| formula | space group | case | theory | result |
|---|---|---|---|---|
| tantalum trialuminide | No. 139 | random substitution of tantalum by aluminum, D0₂₂-type, defect concentration 25% on the tantalum sublattice, 6.2 per 100 sites overall | DFT-PBEsol | typical nearest-neighbour Ta–Ta separation 3.82 Å; typical nearest-neighbor distance from Ta to Al 2.72 Å; typical nearest-neighbour Al–Al separation 2.72 Å |
| TaN | P-6m2 | randomly placed Ta vacancies, 5.9 per 100 lattice sites, or 12% of the Ta sites | DFT-PBEsol | typical nearest-neighbour Ta–Ta separation 2.82 Å; typical nearest-neighbor distance from Ta to N 2.12 Å; typical nearest-neighbour N–N separation 2.75 Å |